First-principles data

Task: estimate the r2SCAN, from the optical spectrum result for Sn$_{12}$As$_{2}$P$_{7}$ (space group P$\bar{3}$m1).
Answer: free-carrier plasma energy 3.58 eV

Q: What does r2SCAN+rVV10, from the optical spectrum give for CaInSn$_{3}$Sb$_{3}$ (space group Pm$\bar{3}$m)?
A: The free-carrier plasma energy is 5.89 eV.

Task: estimate the r2SCAN, from the optical spectrum result for half-Heusler VNiSb.
Answer: free-carrier plasma energy 1.30 eV

Task: estimate the r2SCAN, from the optical spectrum result for LiMgGa (space group Cmcm).
Answer: free-carrier plasma energy 6.53 eV